Calculated properties

The recoil ejection of F from the surface of Si0.5Ge0.5(100)-(2×1), with one H on each dimer atom, then modified (H replaced by F: 0.8 per nm²) (F coordinated to 1 Si of the surface, topmost atom 0.06 Å higher, F kicked straight out along the normal, lateral cell area 1.22 nm², 0 K) was studied in r²SCAN+rVV10 on r²SCAN geometries (remark: not checked against measurements), where its energy to remove a neutral F atom to infinity without relaxation equals 5.86 eV.